1. dissociation of adsorbed HCOOH into adsorbed HCOO and H on CO-precovered Rh(211) (9.4 CO per nm²), lateral cell area: 1.07 nm²: RPBE//rev-vdW-DF2 (remark: not checked against measurements) energy of reaction with all species adsorbed separately 0.83 eV
2. beta-Ga2O3 [C2/m], O self-interstitial (O_i), N↑ − N↓ equivalent to 1 μB at q = +1 and 0 μB at q = 0: HISS (remark: the host also self-traps holes; from an extrapolated curve; such barriers missed their lab check, and real ones can be far lower) classical barrier for hole capture at charge state 0 (configuration-coordinate diagram) 0.02 eV
3. the reaction HCOOH* → HCO* + OH* on Ru(10-15) precovered with 1.8 acac per nm², 1.69 nm² cell, acac: acetylacetonate: RPBE//rev-vdW-DF2 (remark: any barrier to entering the layer is left out) transition-state level on the energy profile, with the gas-phase reactant as zero 0.15 eV
4. O-vacancy center plus extra H in the near-interface region of the HfO2/Ge(001) structure, 0.4 Å deep in a-HfO2 from interface 1 (top (001) surface of Ge): DFT-r2SCAN (remark: one site in one model; a nearby site is lower; a lower state of another sort isn't counted; includes a wider rearrangement of the stack; a lower structure may be missing; a broken-symmetry spin state; not checked against measurements) E_b(H) at constant q = +2 (vs. free H atom, E_b > 0 means bound) 3.82 eV
5. Zn2SnO4 (P4122):W_Zn 12.5%, 3.1×10²¹ cm⁻³, periodic neutral impurity centers of point group 2, first coordination shell of 6 O, pristine r2SCAN lattice vectors, non-SOC calculation: DFT-r2SCAN (remark: not checked against measurements) ratio of doped to pristine band group velocity at the Fermi level, with supercell folding corrected for 0.92, unfolded spectral weight at the Fermi wave vector k_F 95 %, W band character at E_F 2.5 %, pre-doping band weight on the replaced atom at E_F 1.9 %
6. wurtzite GaN with Mg on 6.25% of the cation sites and W on 2.08% of the cation sites, stress-free, one quasi-random Ga44Mg3WN48 cell, uniform polarization reversal through the layered hexagonal structure: DFT-PBEsol (remark: the same calculation in r2SCAN+rVV10 missed its lab check; real films switch at far lower fields) intrinsic coercive field from max. dE/dP along the path, forward switching 34.6 MV/cm, intrinsic coercive field for backward switching, from the steepest slope of the energy path 35.6 MV/cm
7. single nickel atom on the (0001) face of zinc: transition-state theory on RPBE (remark: the same calculation in r2SCAN+rVV10 missed its lab check on barriers; the adatom is partly embedded, or the surface buckles under it; the prefactor is assumed, and may be tenfold off) rate constant k_ex(25 °C) per path for exchange with a surface atom 24000 s⁻¹, rate constant k_ex(100 °C) per path for exchange with a surface atom 1.5e+06 s⁻¹, rate constant k_ex(250 °C) per path for exchange with a surface atom 1.7e+08 s⁻¹, rate constant k_ex(400 °C) per path for exchange with a surface atom 2.6e+09 s⁻¹
8. amorphous In-Ga-Zn-O (In:Ga:Zn = 10:1:1), O atom (neighbours Zn at 1.92 Å (which has 4 O), In at 2.05 Å (5 O), In at 2.15 Å (6 O); 3.11 Å from the defect) at an O vacancy holding two H (charge 0; as two H on metals; the missing O was bonded to 2 Ga and 1 Zn; nearest metals Ga at 1.6 Å, Ga at 2.1 Å, Zn at 2.1 Å, Ga at 3.2 Å and In at 3.5 Å): HSE06 ΔSCF on r2SCAN geometries (remark: not checked against measurements; a learned potential made the glass; includes a lasting rearrangement of the glass) O 1s XPS binding energy shift vs. the mean over O atoms in the defect-free film -0.34 eV
9. rearranged form of bare monoclinic ZrO2(001), after replacing 2.8 O per nm² by S, A = 1.07 nm² per surface cell: r2SCAN+rVV10 mean Bader charge per added sulfur atom bonded to 2 Zr -1.16 e, mean S-Zr bond length for added S bonded to 2 Zr 2.529 Å
10. one additional N atom incorporated in an amorphous TiN matrix, avg. over cells, w/o ZPE: PBEsol on rescaled r2SCAN geometries (remark: not checked against measurements; a most stable site has a host atom moved to another place, and a lower one may have been missed; a learned potential made the glass) incorporation energy per atom at the most stable site (N2 gas reference) -2.22 eV
11. amorphous gallium zinc oxide with an atomic Ga:Zn ratio of 2:1, O vacancy holding one H (charge 0; as H on metal; the missing O was bonded to 2 Ga and 1 Zn; nearest metals Zn at 1.7 Å, Ga at 1.8 Å, Ga at 2.2 Å, Zn at 3.8 Å and Zn at 3.8 Å): HSE06 on r2SCAN geometries (remark: not checked against measurements; a learned potential made the glass; the structure isn't a minimum in HSE06; it may ionize in a larger cell; this form is never the stable one in HSE06) rms EPR linewidth ΔB_rms (whole pattern, In, Ga and H hyperfine structure) 135.6 mT, standard deviation of the complete electron paramagnetic resonance line shape from hyperfine coupling to all indium, gallium and hydrogen nuclei but the single largest contributor 8.1 mT, spin PR (fraction of the ~170-atom supercell) 0.026
12. TaF5* → TaF4* + F* on Ta-precovered, Si-terminated TaSi2(10-12) (17.7 Ta/nm²), lateral cell area: 1.53 nm²: RPBE//rev-vdW-DF2 (remark: an adsorbed state may be short-lived; the layer has a lower arrangement that the search missed; the surface itself rearranges; a lower path, on which other bonds change too, may exist) energy barrier for the surface reaction from the adsorbed initial state 1.03 eV
13. O vacancy in the interfacial region of orthorhombic HfO2(100) on amorphous SiO2, at a depth of 5.7 Å in amorphous SiO2 from interface 1, 2-fold coordinated by Si: DFT-r2SCAN (remark: one site in one model; a metastable level in HSE06; includes a wider rearrangement of the stack; the same calculation in HSE06 missed its lab check) ε(+2/+1) − E_VBM (orthorhombic HfO2) 2.17 eV, ε(+1/0) − E_VBM (orthorhombic HfO2) 1.20 eV
14. amorphous indium zinc oxide with an atomic In:Zn ratio of 1:1, O atom (bonded to 1 In and 3 Zn; 3.39 Å from the defect) at interstitial H (charge +1; as a hydroxyl; nearest metals In at 2.6 Å, Zn at 2.6 Å, In at 2.6 Å, In at 2.7 Å and In at 3.2 Å): LAK on r2SCAN geometries (remark: such values missed their lab check; a learned potential made the glass; the sign means little, as η is near 1) electric quadrupole coupling constant C_Q of the O-17 nucleus -2.24 MHz
15. Pd-Al compound Pd2Al3 [P-3m1], freestanding 0.8 nm thick membrane with (10-10) surface orientation, made, 7 atomic planes, top and bottom surfaces terminated by aluminum: PBEsol on rescaled r2SCAN geometries (remark: not checked against measurements) formation energy per atom relative to the bulk compound at 0 K (chemical potential of excess atoms taken from aluminum metal) 0.367 eV/atom, excess energy normalised by nominal surface area (T = 0 K, extra atoms referred to aluminum metal) 1.49 J/m2
16. 4H-SiC [P63mc], Al on Si's site next to F on C's site, 4H polytype, charge +1, spin 1/2, on the hexagonal site of Si and the quasi-cubic site of C, about Cs symmetry, nucleus: Al with 3 C at 1.93 to 1.95 Å and 1 F at 1.95 Å, part of the defect, 3.43 Å from the atom with the most spin: r2SCAN on HSE06 geometries (remark: this charge is never the stable one) ²⁷Al nuclear quadrupole coupling constant (NQCC) 26.6 MHz, local spin population from Voronoi analysis 0.020 electrons
17. amorphous SiO2 surface bearing 4.1 OH per square nanometre, etch step (*O)2Si(OH)2 + HF(g) → (*O)SiF(OH)2 + *OH (HF breaking the Si-O back bond), one Si at the site coordinated before the step to O at 1.60, 1.63, 1.64 and 1.64 Å, 1.45 nm² simulation cell: HSE06-D3(BJ)//r2SCAN+rVV10 (remark: r2SCAN+rVV10 missed its lab check on barriers; one patch of a glass that a learned potential made; one site of one small amorphous model; the surface is metastable, as it has a lower form) activation energy from the adsorbed state 1.31 eV, E_a,rev 1.03 eV
18. clean cubic TaN(100) in a distorted geometry, surface Ta atom (bonded to H and 5 N; 0.6 Å below the adsorbate-free surface's top heavy atom; one of 3 alike) beside intact adsorbed trisilylamine, 0.65 nm⁻² coverage: r2SCAN+rVV10 (remark: the thin slab distorts; the surface is metastable, as it has a lower form; at best metastable, as a reacted form is lower; a bond of the surface opens) d_Ta-H 1.98 Å, shortest Ta–N bond 2.18 Å, d_max(Ta–N) 2.33 Å
19. wurtzite GaN [P63mc], Cd on Ga's site next to Zn on Ga's site, net spin 2 μB at charge 0 and 1 μB at charge -1: HISS (remark: this method missed its lab check) ε(0/-1) − E_v 0.59 eV, E_c − ε(0/-1) 3.47 eV
20. one CH4 molecule on free-standing monolayer h-BN with a 16-atom hole (four rings, fused as in pyrene) whose 10 rim atoms each carry one H, the relaxed defect's two sides differ, and one is called the upper, at the transition state for passing through: r2SCAN+rVV10 (remark: the top lies outside the opening, and another way may avoid it) adsorbate harmonic frequency with the sheet frozen (7th highest mode) 1317 cm-1, adsorbate harmonic frequency with the sheet frozen (8th highest mode) 1312 cm-1, adsorbate harmonic frequency with the sheet frozen (9th highest mode) 1302 cm-1, imag. freq. along the path (fixed sheet) 138 cm-1
21. p(2×2)-reconstructed clean Si(100) with buckled dimers, one impact of a neutral 25 eV Kr atom, normal incidence, impact line 1.79 Å from a top Si atom and 0.84 Å from another Si atom 1.4 Å below the top, slab at 0 K: r2SCAN molecular dynamics (remark: one trajectory, not a mean) maximum depth d_max of Kr below the topmost host atom (negative above it) 1.96 Å, closest approach d_min of the incident particle to any Si atom 2.00 Å, max. recoil KE of any Si slab atom 2.81 eV
22. amorphous gallium zinc oxide with an atomic Ga:Zn ratio of 1:5, O atom (bonded to 2 Ga and 1 Zn; 3.18 Å from the defect) at interstitial H (charge -1; as H on metal; nearest metals Zn at 1.6 Å, Zn at 1.8 Å, Zn at 3.1 Å, Zn at 3.2 Å and Ga at 3.3 Å): DFT-r2SCAN (remark: such values missed their lab check; a learned potential made the glass; usually not the lowest form at this charge; the sign means little, as η is near 1) electric quadrupole coupling constant C_Q of the O-17 nucleus -4.52 MHz, electric field gradient asymmetry parameter 0.98
23. W [Im-3m], ordered alloy with Mo on 1 of 16 W sites, neutral W15Mo cell of symmetry Pm-3m, in tension along [100], other stresses relaxed: DFT-r2SCAN volumetric strain at a tensile strain of 1% 0.5 %, volumetric strain at a tensile strain of 2.5% 1.1 %, volumetric strain at a tensile strain of 5% 2.2 %, volumetric strain at a tensile strain of 7.5% 3.3 %, volumetric strain at a tensile strain of 10% 4.2 %, volumetric strain at a tensile strain of 12.5% 4.7 %
24. hexagonal La2O3, Ti at the La position (Ti_La), charge +2, spin 1/2, about Cs symmetry, nucleus: Ti with 4 O at 1.82 to 1.84 Å, part of the defect, 3.32 Å from the atom with the most spin: DD-PBE0 on HSE06 geometries (remark: not checked against measurements) C_Q(⁴⁷Ti) 54.5 MHz